Relaxed structures from a DFT study of interstitial O near the interface of Al2O3 on cation-terminated In0.5Ga0.5As(001)

They can include metastable forms and reference structures, such as a clean host or a free molecule. Learned potentials proposed many of the starting structures, and made any amorphous part.

A periodic cell (Al58As48Ga28H2In28O99, charge -2), relaxed in r2SCAN:
263
Lattice="11.849 0 0 0 11.7451 0 0.4268 0.5867 31.418" pbc="T T T"
In 0.52 0.044 0.051
Ga 9.193 3.139 0.093
O 7.913 10.593 0.126
Ga 2.652 3.268 0.285
In 11.448 6.651 0.319
In 6.181 0.105 0.447
In 5.83 6.341 0.457
Ga 3.244 8.979 0.783
Ga 9.046 9.316 0.877
O 4.753 7.953 1.238
As 7.717 1.831 1.662
As 4.244 4.656 1.702
As 10.313 4.717 1.685
As 1.558 7.55 1.818
As 1.619 1.676 1.855
As 7.728 7.507 1.878
As 4.359 10.841 1.944
As 10.575 10.838 1.926
In 5.796 8.89 2.961
In 5.987 3.257 3.082
In 0.044 3.245 3.161
Ga 2.992 6.112 3.24
Ga 8.982 0.355 3.279
Ga 8.999 6.055 3.306
In 0.123 9.153 3.306
Ga 3.021 0.459 3.406
As 7.541 10.482 4.549
As 10.302 1.85 4.744
As 1.648 4.647 4.724
As 7.548 4.654 4.722
As 4.318 7.63 4.726
As 10.349 7.623 4.725
As 4.485 1.859 4.773
As 1.721 10.597 4.798
In 6.067 0.238 6.096
In 5.977 6.197 6.139
Ga 8.928 9.135 6.085
In 11.905 0.331 6.162
Ga 8.926 3.239 6.208
Ga 3.056 3.263 6.198
In 0.095 6.162 6.178
Ga 3.051 9.113 6.223
As 7.599 7.658 7.618
As 10.304 10.571 7.614
As 7.587 1.734 7.661
As 1.684 1.775 7.655
As 4.41 4.729 7.666
As 10.317 4.708 7.658
As 1.676 7.639 7.678
As 4.436 10.592 7.653
Ga 3.049 0.299 9.093
Ga 8.972 0.282 9.098
In 6.002 3.233 9.1
In 11.92 3.232 9.111
Ga 3.046 6.176 9.112
Ga 8.96 6.191 9.079
In 6.004 9.102 9.106
In 11.891 9.11 9.088
As 10.339 1.742 10.593
As 4.404 1.77 10.582
As 1.661 4.73 10.579
As 7.613 4.72 10.568
As 4.421 7.61 10.594
As 10.33 7.617 10.591
As 1.654 10.577 10.557
As 7.614 10.558 10.587
In 6.049 0.33 12.027
Ga 3.027 3.255 11.998
Ga 8.988 3.257 12.014
Ga 2.999 9.071 11.973
Ga 8.957 9.068 12.035
In 11.932 0.277 12.075
In 6.042 6.169 12.079
In 11.931 6.171 12.089
As 4.394 10.533 13.367
As 1.655 1.842 13.491
As 7.634 1.836 13.503
As 4.41 4.679 13.497
As 10.311 10.51 13.513
As 10.358 4.664 13.565
As 7.653 7.608 13.59
As 1.666 7.669 13.564
Ga 3.072 0.298 14.75
Ga 8.996 0.32 14.9
Ga 3.053 6.142 14.937
In 5.989 9.162 14.896
In 5.97 3.218 15.008
In 11.938 3.236 15.111
Ga 9.012 6.087 15.072
In 11.805 9.014 15.071
As 1.607 10.727 16.212
As 4.507 1.49 16.333
As 7.467 10.784 16.313
As 4.505 7.582 16.382
As 10.381 1.602 16.514
As 7.639 4.562 16.54
As 1.782 4.723 16.498
As 10.379 7.454 16.688
Ga 2.904 9.072 17.393
Ga 8.764 9.132 17.501
Ga 3.091 2.926 17.638
In 6.41 6.462 17.812
In 0.438 0.498 18.04
Ga 8.886 2.847 18.006
O 1.537 8.007 18.131
In 6.096 0.415 18.278
In 0.489 6.197 18.298
O 7.384 8.182 18.389
O 1.658 2.123 18.599
O 7.875 1.506 18.916
O 4.362 3.341 18.955
H 9.647 3.741 19.022
O 2.825 10.03 19.077
O 8.768 10.176 19.129
O 3.437 6.044 19.532
O 4.345 0.71 19.584
Al 1.372 8.984 19.57
O 0.793 4.627 19.749
O 5.742 10.257 19.671
Al 4.626 4.841 19.805
O 6.115 5.835 19.809
Al 7.24 9.312 19.764
O 11.516 9.329 19.813
O 11.705 11.753 19.972
Al 1.203 2.96 20.083
Al 10.222 10.648 20.134
Al 4.059 10.795 20.131
O 11.816 6.95 20.447
Al 4.407 2.241 20.587
Al 8.05 1.465 20.738
O 11.499 2.506 20.787
O 6.309 2.19 20.883
O 2.293 8.311 20.924
Al 3.169 6.828 21.023
O 9.609 0.487 21.099
O 2.65 2.949 21.109
Al 0.529 5.517 21.23
O 7.243 8.213 21.187
Al 11.031 8.328 21.314
O 4.81 4.022 21.392
Al 6.251 6.718 21.385
O 9.628 9.537 21.417
O 8.607 3.087 21.486
Al 11.457 0.864 21.644
O 3.221 10.608 21.773
Al 10.338 3.288 21.923
Al 6.747 3.664 21.906
O 7.378 11.897 21.888
O 2.177 5.668 21.983
O 4.617 6.969 22.021
O 4.347 1.16 22.157
O 11.031 4.901 22.202
O 6.999 5.412 22.335
O 1.296 0.934 22.366
Al 2.174 9.248 22.431
Al 3.134 4.11 22.465
O 9.936 7.369 22.457
Al 8.532 8.537 22.495
O 0.361 9.038 22.492
Al 6.025 1.049 22.607
Al 8.999 11.464 22.8
Al 2.903 12.08 22.82
O 10.882 11.432 23.011
O 11.061 2.293 23.207
O 6.562 2.658 23.347
Al 10.37 6.01 23.471
O 1.669 3.755 23.626
O 2.867 8.11 23.619
O 4.22 4.819 23.71
O 8.546 9.931 23.67
Al 1.117 2.059 23.786
O 7.615 7.633 23.794
Al 11.816 10.21 23.783
O 8.873 1.152 23.921
Al 3.844 6.619 23.887
Al 7.448 5.918 23.996
O 1.799 10.385 23.988
O 9.06 5.09 24.178
O 2.858 1.3 24.336
O 6.227 12.148 24.35
O 11.825 6.334 24.428
Al 7.364 1.741 24.603
Al 1.252 5.093 24.777
Al 10.37 1.642 24.869
O 5.199 6.851 24.95
Al 2.393 9.063 25.044
Al 8.122 8.88 25.099
O 12.149 1.408 25.196
O 6.882 4.809 25.225
O 11.054 9.517 25.196
Al 5.103 4.762 25.281
O 2.686 5.936 25.319
O 6.347 9.467 25.449
O 9.509 7.487 25.516
O 10.323 3.314 25.745
Al 8.626 4.096 25.695
Al 11.434 7.739 25.684
Al 6.103 11.171 25.844
Al 3.758 1.495 25.868
O 4.697 3.058 25.941
O 7.891 2.498 26.046
O 1.269 8.299 26.139
Al 5.311 8.176 26.191
O 3.679 9.017 26.162
O 9.8 12.193 26.216
O 1.096 4.29 26.343
O 4.627 11.832 26.512
O 8.651 9.654 26.652
Al 10.328 10.465 26.668
Al 0.797 1.022 26.818
O 4.637 5.319 26.993
O 12.13 11.148 27.024
O 2.446 1.498 27.091
Al 11.466 3.643 27.102
Al 2.698 5.11 27.085
Al 9.442 6.618 27.059
O 11.216 6.57 27.059
O 6.756 7.409 27.112
O 8.862 4.981 27.224
O 6.999 12.03 27.156
Al 8.531 1.198 27.326
Al 2.591 8.164 27.497
Al 4.957 3.631 27.738
O 11.62 2.039 27.847
O 1.998 6.497 28.017
O 4.346 7.656 27.971
Al 7.732 8.8 28.009
Al 5.817 6.234 28.14
O 3.184 3.786 28.226
O 10.837 9.428 28.188
O 6.134 9.697 28.297
Al 5.461 12.08 28.334
O 8.998 2.568 28.446
O 6.448 4.519 28.428
O 4.979 2.063 28.461
Al 12.172 6.202 28.481
O 8.951 7.435 28.468
O 1.942 9.528 28.626
Al 12.208 10.411 28.604
Al 3.136 1.93 28.746
Al 8.205 4.131 28.72
O 11.818 4.479 28.687
O 9.279 11.967 28.781
O 3.737 11.883 29.094
Al 10.557 1.42 29.192
Al 5.199 8.574 29.235
Al 10.04 8.449 29.479
O 8.451 9.454 29.525
O 11.487 7.183 29.706
Al 2.981 10.487 29.731
O 11.773 11.761 29.693
O 6.02 7.088 29.771
Al 8.117 11.119 29.792
O 6.557 11.977 29.809
O 1.79 2.098 29.913
Al 0.683 3.488 30.022
O 8.649 4.626 30.309
O 4.123 9.317 30.334
O 10.977 2.612 30.57
H 4.17 3.246 30.763
O 1.521 4.627 31.048
O 10.518 8.869 31.17
O 2.195 10.727 31.257

A periodic cell (Al58As48Ga28H2In28O99, charge -1, net moment 1 μB), relaxed in r2SCAN:
263
Lattice="11.849 0 0 0 11.7451 0 0.4268 0.5867 31.418" pbc="T T T"
In 0.525 0.05 0.027
Ga 9.196 3.134 0.074
O 7.907 10.595 0.126
Ga 2.647 3.284 0.265
In 11.452 6.649 0.303
In 6.177 0.108 0.436
In 5.834 6.363 0.446
Ga 3.23 8.98 0.777
Ga 9.05 9.321 0.859
O 4.764 7.98 1.258
As 7.711 1.837 1.656
As 4.231 4.687 1.695
As 10.315 4.718 1.677
As 1.554 7.549 1.819
As 1.638 1.673 1.85
As 7.734 7.51 1.873
As 4.349 10.841 1.937
As 10.574 10.851 1.914
In 5.808 8.901 2.983
In 5.984 3.277 3.071
In 0.049 3.25 3.162
Ga 8.978 0.366 3.274
Ga 2.981 6.124 3.261
Ga 9.005 6.057 3.313
In 0.114 9.165 3.3
Ga 3.01 0.45 3.43
As 7.547 10.489 4.544
As 10.306 1.853 4.735
As 1.649 4.645 4.726
As 7.551 4.655 4.718
As 4.318 7.638 4.727
As 10.352 7.629 4.721
As 4.486 1.865 4.759
As 1.717 10.588 4.805
In 6.071 0.25 6.103
Ga 8.93 9.142 6.099
In 11.9 0.336 6.174
Ga 8.928 3.244 6.219
Ga 3.055 3.261 6.213
In 0.09 6.167 6.189
In 5.98 6.202 6.151
Ga 3.05 9.114 6.25
As 7.605 7.657 7.618
As 10.309 10.571 7.618
As 7.595 1.733 7.661
As 1.689 1.769 7.656
As 4.416 4.727 7.664
As 10.321 4.707 7.66
As 1.678 7.632 7.682
As 4.445 10.597 7.65
Ga 3.055 0.299 9.11
Ga 8.976 0.282 9.114
In 6.007 3.234 9.112
In 11.923 3.23 9.123
Ga 3.049 6.172 9.127
Ga 8.963 6.191 9.096
In 6.007 9.103 9.118
In 11.893 9.109 9.102
As 10.345 1.739 10.597
As 4.412 1.768 10.584
As 1.666 4.724 10.582
As 7.619 4.717 10.571
As 4.427 7.607 10.595
As 10.336 7.614 10.595
As 1.66 10.574 10.558
As 7.619 10.555 10.59
In 6.053 0.327 12.04
Ga 3.032 3.253 12.01
Ga 8.993 3.255 12.026
Ga 3.003 9.068 11.984
Ga 8.961 9.066 12.047
In 11.937 0.274 12.087
In 6.046 6.167 12.09
In 11.936 6.167 12.101
As 4.398 10.529 13.368
As 1.659 1.84 13.493
As 7.638 1.834 13.505
As 4.415 4.675 13.5
As 10.317 10.506 13.515
As 10.363 4.66 13.567
As 7.657 7.606 13.591
As 1.669 7.666 13.565
Ga 3.077 0.295 14.755
Ga 9.001 0.317 14.906
Ga 3.057 6.14 14.944
In 5.991 9.161 14.904
In 5.973 3.215 15.018
In 11.939 3.232 15.122
Ga 9.017 6.085 15.079
In 11.807 9.01 15.081
As 1.612 10.724 16.21
As 4.51 1.485 16.334
As 7.469 10.785 16.312
As 4.508 7.577 16.383
As 10.385 1.596 16.516
As 7.645 4.561 16.539
As 1.784 4.72 16.497
As 10.382 7.451 16.691
Ga 2.908 9.069 17.395
Ga 8.766 9.131 17.502
Ga 3.093 2.921 17.64
In 6.415 6.458 17.814
In 0.444 0.491 18.044
Ga 8.889 2.841 18.01
O 1.535 8.008 18.126
In 6.096 0.411 18.287
In 0.5 6.194 18.305
O 7.382 8.183 18.385
O 1.656 2.121 18.595
O 7.875 1.502 18.915
O 4.363 3.34 18.951
H 9.651 3.74 19.018
O 2.824 10.03 19.073
O 8.767 10.176 19.126
O 3.433 6.042 19.527
O 4.34 0.71 19.58
Al 1.369 8.984 19.568
O 0.794 4.624 19.747
O 5.744 10.262 19.664
Al 4.622 4.84 19.803
O 6.112 5.835 19.806
Al 7.239 9.312 19.763
O 11.512 9.325 19.807
O 11.705 11.749 19.971
Al 1.202 2.956 20.082
Al 10.221 10.646 20.132
Al 4.057 10.795 20.13
O 11.817 6.947 20.441
Al 4.406 2.24 20.587
Al 8.05 1.463 20.738
O 11.497 2.503 20.783
O 6.307 2.186 20.881
O 2.292 8.309 20.919
Al 3.167 6.826 21.019
O 9.608 0.485 21.097
O 2.65 2.947 21.106
Al 0.53 5.514 21.229
O 7.24 8.213 21.184
Al 11.029 8.325 21.31
O 4.809 4.021 21.389
Al 6.25 6.716 21.383
O 9.626 9.535 21.413
O 8.606 3.085 21.483
Al 11.456 0.863 21.643
O 3.219 10.606 21.769
Al 10.336 3.286 21.918
Al 6.745 3.663 21.903
O 7.378 11.895 21.889
O 2.177 5.666 21.981
O 4.614 6.966 22.018
O 4.345 1.157 22.155
O 11.03 4.898 22.198
O 6.998 5.411 22.332
O 1.295 0.933 22.364
Al 2.173 9.246 22.427
Al 3.133 4.107 22.462
O 9.934 7.367 22.453
Al 8.53 8.535 22.493
O 0.36 9.036 22.486
Al 6.023 1.048 22.606
Al 8.998 11.463 22.799
Al 2.901 12.077 22.818
O 10.88 11.432 23.011
O 11.059 2.292 23.203
O 6.56 2.659 23.345
Al 10.369 6.007 23.465
O 1.667 3.754 23.623
O 2.866 8.107 23.616
O 4.218 4.816 23.708
O 8.546 9.93 23.669
Al 1.115 2.058 23.781
O 7.612 7.633 23.793
Al 11.815 10.207 23.778
O 8.87 1.151 23.922
Al 3.843 6.615 23.88
Al 7.447 5.918 23.992
O 1.798 10.383 23.985
O 9.06 5.091 24.177
O 2.856 1.297 24.335
O 11.822 6.334 24.425
O 6.223 12.15 24.352
Al 7.362 1.743 24.601
Al 1.251 5.093 24.773
Al 10.368 1.642 24.864
O 5.198 6.847 24.945
Al 2.392 9.06 25.04
Al 8.123 8.88 25.096
O 12.148 1.413 25.195
O 6.881 4.809 25.224
O 11.052 9.516 25.193
Al 5.102 4.761 25.277
O 2.685 5.934 25.317
O 9.504 7.492 25.515
O 6.347 9.468 25.451
O 10.318 3.312 25.745
Al 8.623 4.096 25.692
Al 11.432 7.739 25.677
Al 6.102 11.172 25.843
Al 3.757 1.494 25.864
O 4.695 3.057 25.944
O 7.887 2.498 26.048
O 1.266 8.298 26.138
Al 5.31 8.172 26.178
O 3.678 9.011 26.16
O 9.801 12.196 26.219
O 1.094 4.292 26.341
O 4.627 11.833 26.517
O 8.649 9.656 26.653
Al 10.326 10.465 26.66
Al 0.797 1.024 26.813
O 4.634 5.319 26.992
O 12.13 11.149 27.019
O 2.445 1.496 27.091
Al 11.464 3.643 27.095
Al 2.696 5.108 27.079
Al 9.437 6.619 27.054
O 11.211 6.571 27.054
O 6.748 7.413 27.116
O 8.859 4.981 27.223
O 6.997 12.029 27.16
Al 8.528 1.2 27.321
Al 2.589 8.16 27.492
Al 4.954 3.631 27.736
O 11.628 2.043 27.851
O 1.997 6.495 28.016
O 4.342 7.655 27.978
Al 7.731 8.803 28.007
Al 5.809 6.236 28.138
O 3.179 3.786 28.228
O 10.836 9.429 28.185
O 6.139 9.707 28.312
Al 5.457 12.081 28.329
O 9 2.569 28.449
O 6.443 4.522 28.432
O 4.976 2.065 28.468
Al 12.17 6.203 28.469
O 8.948 7.435 28.466
O 1.941 9.525 28.627
Al 12.209 10.41 28.594
Al 3.136 1.93 28.739
Al 8.201 4.133 28.714
O 11.812 4.481 28.684
O 9.275 11.968 28.783
O 3.735 11.883 29.098
Al 10.551 1.422 29.182
Al 5.197 8.578 29.231
Al 10.04 8.45 29.471
O 8.452 9.452 29.531
O 11.487 7.182 29.7
Al 2.98 10.483 29.727
O 11.775 11.762 29.688
O 6.017 7.093 29.776
Al 8.109 11.117 29.784
O 6.552 11.981 29.811
O 1.8 2.106 29.925
Al 0.68 3.49 30.01
O 8.643 4.628 30.308
O 4.121 9.313 30.341
O 10.979 2.609 30.571
H 4.186 3.283 30.762
O 1.504 4.627 31.057
O 10.523 8.867 31.167
O 2.195 10.725 31.259

A periodic cell (Al58As48Ga28H2In28O99, charge -2), relaxed in r2SCAN:
263
Lattice="11.849 0 0 0 11.7451 0 0.4268 0.5867 31.418" pbc="T T T"
In 0.498 0.14 0.048
Ga 9.146 3.135 0.08
O 7.978 10.676 0.108
Ga 2.708 3.374 0.286
In 11.363 6.694 0.316
In 6.192 0.097 0.448
O 7.661 6.799 0.459
Ga 2.91 9.174 0.853
Ga 9.165 9.473 0.893
As 4.374 4.854 1.558
As 7.663 1.876 1.659
As 10.261 4.738 1.674
As 1.717 1.712 1.823
As 1.519 7.513 1.852
As 7.837 7.704 1.953
As 4.431 10.67 1.964
As 10.673 10.945 1.969
In 0.08 3.259 3.128
In 5.926 3.348 3.054
Ga 3.055 6.125 3.237
Ga 9.018 0.437 3.256
In 5.972 9.024 3.296
Ga 3.039 0.399 3.394
Ga 8.994 6.097 3.374
In 0.116 9.173 3.356
As 7.667 10.563 4.635
As 4.507 1.842 4.717
As 10.333 1.894 4.74
As 1.699 4.654 4.686
As 7.538 4.659 4.723
As 4.329 7.637 4.758
As 10.384 7.622 4.77
As 1.734 10.601 4.82
In 6.069 0.276 6.136
In 11.919 0.361 6.18
Ga 3.069 3.237 6.176
Ga 8.948 3.268 6.221
In 0.145 6.139 6.195
In 5.992 6.188 6.186
Ga 8.976 9.111 6.168
Ga 3.068 9.135 6.268
As 7.603 7.666 7.643
As 10.336 10.586 7.628
As 1.699 1.794 7.654
As 7.612 1.756 7.66
As 4.412 4.702 7.655
As 10.338 4.724 7.663
As 1.693 7.644 7.683
As 4.457 10.61 7.668
Ga 3.054 0.314 9.108
Ga 8.982 0.292 9.115
In 6.018 3.24 9.129
In 11.927 3.237 9.122
Ga 3.058 6.165 9.117
Ga 8.969 6.191 9.099
In 6.007 9.109 9.136
In 11.911 9.113 9.12
As 10.346 1.747 10.59
As 4.41 1.774 10.591
As 1.665 4.734 10.582
As 7.63 4.728 10.576
As 4.425 7.602 10.589
As 10.334 7.622 10.6
As 1.672 10.59 10.559
As 7.62 10.57 10.591
In 6.05 0.333 12.048
Ga 3.035 3.264 12.014
Ga 8.987 3.251 12.022
Ga 2.991 9.057 11.974
In 11.929 0.271 12.075
In 6.042 6.166 12.084
In 11.935 6.175 12.106
Ga 8.961 9.079 12.051
As 4.389 10.522 13.358
As 1.647 1.842 13.477
As 7.632 1.841 13.513
As 4.416 4.684 13.508
As 10.315 10.518 13.521
As 10.357 4.66 13.56
As 7.643 7.615 13.583
As 1.664 7.673 13.577
Ga 3.063 0.293 14.738
Ga 8.987 0.318 14.906
Ga 3.04 6.133 14.944
In 5.984 9.169 14.906
In 5.954 3.206 15.019
In 11.944 3.24 15.114
Ga 9.009 6.093 15.066
In 11.785 9.002 15.079
As 1.6 10.714 16.203
As 4.485 1.479 16.332
As 7.457 10.796 16.321
As 4.487 7.584 16.382
As 10.374 1.608 16.507
As 7.635 4.559 16.529
As 1.774 4.726 16.51
As 10.355 7.46 16.698
Ga 2.874 9.058 17.408
Ga 8.739 9.138 17.497
Ga 3.066 2.918 17.617
In 6.403 6.461 17.786
In 0.425 0.488 18.02
Ga 8.896 2.868 18.007
O 1.517 7.986 18.152
In 6.088 0.431 18.284
In 0.42 6.179 18.292
O 7.363 8.179 18.394
O 1.627 2.123 18.591
O 7.892 1.534 18.931
O 4.342 3.326 18.944
H 9.675 3.778 19.002
O 2.785 10.027 19.093
O 8.735 10.177 19.142
O 3.405 6.026 19.512
O 4.319 0.697 19.608
Al 1.344 8.964 19.586
O 5.699 10.218 19.709
O 0.764 4.631 19.784
Al 4.605 4.835 19.778
O 6.098 5.824 19.79
Al 7.207 9.306 19.763
O 11.492 9.328 19.831
O 11.676 11.754 19.96
Al 1.171 2.96 20.069
Al 10.199 10.644 20.123
Al 4.032 10.779 20.137
O 11.816 6.971 20.502
Al 4.384 2.243 20.566
Al 8.046 1.479 20.739
O 11.483 2.5 20.808
O 6.295 2.197 20.893
O 2.282 8.317 20.947
Al 3.128 6.817 20.991
O 9.604 0.497 21.118
O 2.62 2.926 21.092
O 7.223 8.209 21.196
Al 0.496 5.52 21.257
Al 11.02 8.348 21.344
O 4.779 4.022 21.37
Al 6.224 6.714 21.353
O 9.613 9.564 21.434
O 8.591 3.103 21.498
Al 11.447 0.844 21.627
O 3.207 10.614 21.804
Al 10.323 3.286 21.932
Al 6.729 3.689 21.898
O 7.371 11.917 21.9
O 2.163 5.665 22.002
O 4.579 6.932 21.986
O 4.328 1.202 22.168
O 10.99 4.907 22.233
O 1.274 0.918 22.375
Al 3.098 4.074 22.429
O 6.947 5.437 22.354
O 9.911 7.394 22.47
Al 8.511 8.556 22.496
O 0.354 9.056 22.523
Al 2.17 9.246 22.465
Al 6.012 1.085 22.583
Al 9.003 11.476 22.792
Al 2.899 12.107 22.802
O 10.884 11.444 23.043
O 11.043 2.309 23.234
O 6.54 2.694 23.347
Al 10.3 6.028 23.482
O 1.63 3.738 23.601
O 2.892 8.09 23.626
O 4.181 4.738 23.696
O 8.562 9.96 23.676
Al 1.071 2.048 23.783
Al 3.822 6.549 23.8
O 7.624 7.678 23.826
Al 11.821 10.219 23.826
O 8.854 1.165 23.923
Al 7.284 5.983 24.04
O 1.801 10.325 24.073
O 8.969 5.162 24.213
O 2.822 1.278 24.344
O 11.772 6.346 24.44
O 6.192 12.193 24.35
Al 7.349 1.766 24.583
Al 1.206 5.095 24.726
O 5.298 6.805 24.722
Al 10.345 1.642 24.867
Al 8.183 8.921 25.096
Al 2.411 8.971 25.088
O 12.121 1.406 25.214
Al 5.064 4.611 25.23
O 6.822 4.766 25.236
O 11.034 9.531 25.238
O 2.648 5.934 25.252
O 6.362 9.529 25.366
O 9.49 7.539 25.545
O 10.272 3.326 25.749
Al 8.575 4.115 25.671
Al 11.416 7.749 25.709
Al 6.092 11.207 25.822
Al 3.717 1.43 25.868
O 4.664 2.984 25.945
Al 5.397 8.155 25.884
O 7.855 2.499 26.051
O 1.258 8.291 26.203
O 3.734 8.762 26.199
O 9.771 12.198 26.223
O 1.058 4.279 26.299
O 4.588 11.768 26.511
O 8.593 9.676 26.689
Al 10.294 10.471 26.71
Al 0.76 1.007 26.83
O 4.553 5.319 26.886
Al 2.629 5.087 27.03
O 6.587 7.451 27.04
O 2.417 1.451 27.105
Al 11.44 3.64 27.078
Al 9.388 6.637 27.057
O 11.153 6.559 27.067
O 12.099 11.141 27.078
O 8.774 5.005 27.213
O 6.966 12.019 27.175
Al 8.497 1.213 27.319
Al 2.59 8.076 27.584
Al 4.89 3.615 27.717
O 11.58 2.042 27.842
O 1.904 6.431 27.992
Al 7.616 8.815 28.03
Al 5.622 6.295 28.076
O 3.136 3.773 28.187
O 10.807 9.417 28.223
O 4.156 7.534 28.348
Al 5.442 12.04 28.347
O 4.94 2.04 28.449
O 6.326 4.549 28.413
O 6.021 9.676 28.415
O 8.905 2.591 28.468
Al 12.093 6.194 28.488
O 8.846 7.45 28.453
Al 8.08 4.132 28.644
Al 3.11 1.91 28.74
O 11.772 4.467 28.676
O 1.942 9.493 28.688
Al 12.187 10.392 28.651
O 9.273 11.988 28.762
O 3.735 11.851 29.12
Al 10.554 1.413 29.196
Al 5.179 8.503 29.412
Al 9.943 8.461 29.496
O 8.403 9.487 29.512
O 6.151 7.036 29.668
O 11.359 7.142 29.72
Al 3.027 10.434 29.747
O 11.746 11.771 29.724
Al 8.12 11.15 29.787
O 6.555 11.998 29.82
O 1.753 2.104 29.888
Al 0.681 3.518 30.013
O 8.432 4.632 30.313
O 10.934 2.654 30.555
O 4.163 9.324 30.571
H 4.147 3.294 30.709
O 1.523 4.639 31.049
O 10.534 8.964 31.15
O 2.149 10.783 31.225
In 6.856 5.878 31.254
